At the DFT-HSE06 level, C8H12Cd2O11 (P-1) shows a calculated band-gap energy of 6.16 eV. According to DFT-HSE06, KIn(SO<sub>4</sub>)<sub>2</sub> (C2/m, no. 12) has a calculated band-gap energy of 6.01 eV. According to GW (G0W0@r2SCAN), BaAg<sub>2</sub>SiSe<sub>3</sub>S (P1, no. 1) has a calculated band-gap energy of 1.57 eV. At the DFT-HSE06 level, ordered AgGaSe<sub>1.5</sub>S<sub>0.5</sub> (C2, no. 5) shows a calculated band-gap energy of 1.65 eV. According to DFT-r2SCAN, the yttrium palladium gold germanide Y<sub>2</sub>Pd<sub>4</sub>AuGe<sub>3</sub> (P-4m2, no. 115) has a calculated band-gap energy of 0.00 eV. At the r2SCAN+rVV10 level, the rubidium sodium cerium bromide RbNaCeBr<sub>6</sub> (P-31c, no. 163) shows a calculated band-gap energy of 1.52 eV. According to DFT-HSE06, the lanthanum cadmium platinum oxide La<sub>2</sub>CdPtO<sub>6</sub> (P2<sub>1</sub>/c, no. 14) has a calculated band-gap energy of 3.27 eV. According to r2SCAN+rVV10, the titanium tantalum selenide Ti<sub>2</sub>TaSe<sub>6</sub> (C2/m, no. 12) has a calculated band-gap energy of 0.00 eV. According to DFT-HSE06, KLiPtBr6 (P312) has a calculated band-gap energy of 2.69 eV. At the DFT-HSE06 level, Ba<sub>2</sub>PbAs<sub>2</sub>O<sub>6</sub> (R-3m, no. 166) shows a calculated band-gap energy of 3.72 eV. At the DFT-r2SCAN level, Y3NiPd2In3 (P-62m) shows a calculated band-gap energy of 0.00 eV. At the DFT-HSE06 level, C<sub>8</sub>H<sub>10</sub>N<sub>4</sub>O<sub>2</sub> (P2<sub>1</sub>/c, no. 14) shows a calculated band-gap energy of 3.43 eV.